First-principles data

## lithium silver lead bromide (LiAgPb2Br6) (R3)
r2SCAN shifted to the HSE06 gap + SOC results
refractive index for 589 nm light polarised normal to the c axis: 2.30
refractive index for 589 nm light polarised parallel to the c-axis: 2.24

## rubidium thallium thorium selenide (Rb3TlTh2Se6) (C2/m)
r2SCAN+rVV10 results
per-atom electron population of the occupied Th(5f) states: 0.6
band center ε_5f − E_VBM of occupied Th states: -1.56 eV
per-atom electron population of the occupied Se(4p) states: 4.7
band center ε_4p − E_VBM of occupied Se states: -1.99 eV

## potassium neptunium plutonium sulfide (K2Np2PuS6) (C2/m)
r2SCAN+rVV10 results
volume: 28.7 A^3/atom

## intermetallic CaMgAgGa (F-43m)
r2SCAN results
intraband plasma frequency: 5.86 eV
square root of the mean-square Fermi velocity: 7.57 ×10⁵ m/s
ρ_0λ product: 11.8 ×10⁻¹⁶ Ω m²

## intermetallic NbVMo3 (Cmcm)
r2SCAN results
main component V_zz of the EFG tensor at Nb: -1.57 ×10²¹ V/m²
η_Q(Nb): 0.68
abs(C_Q) for Nb: 12.1 MHz
position of the highest-frequency peak in the niobium NQR spectrum: 1.94 MHz
main component V_zz of the EFG tensor at V: -0.78 ×10²¹ V/m²
η_Q(V): 0.14

## Ba4OSb2 (P2_1/m)
r2SCAN+rVV10 results
E_f: -1.75 eV per atom

## Bi3O3(AsO4) (R3m)
r2SCAN results
m_h* (ab plane): 2.1 m_0
hole mass parallel to the c-axis: 2.2 m_0

## intermetallic PdCd2Ga (P6_3/mmc)
r2SCAN results
PDOS(E_F) of palladium 4d orbitals per eV per atom of Pd: 0.12
PDOS(E_F) of cadmium 4d orbitals per eV per atom of Cd: 0.007
PDOS(E_F) of gallium 4s orbitals per eV per atom of Ga: 0.062
PDOS(E_F) of gallium 4p orbitals per eV per atom of Ga: 0.47

## PbSe (lead selenide) (Cm)
r2SCAN+rVV10 results
C11: 53.1 GPa
C12: 8.2 GPa
C13: 16.8 GPa
C22: 61.7 GPa
C23: 36.0 GPa
C33: 49.6 GPa

## Bi2Cu3O8 (P21/c)
r2SCAN results
Fermi-level density of states g(E_F) in the presence of SOC: 0.33 per eV per atom

## SrAg8Zn4 (I4/mmm)
r2SCAN results
abs(C_Q) for Zn: 6.38 MHz
position of the highest-frequency peak in the zinc NQR spectrum: 1.80 MHz

## NiCo2O6 (C2/m)
r2SCAN+U+rVV10 shifted to the HSE06 gap results
refractive index extrapolated to infinite wavelength: 2.92
electronic part of the relative permittivity (ε_el): 8.51
refractive index at a wavelength of 589 nm: 3.34
double refraction at long wavelengths: 0.722
birefringence at a wavelength of 589 nm: 0.923
direct absorption onset at α = 1 μm⁻¹: 2.38 eV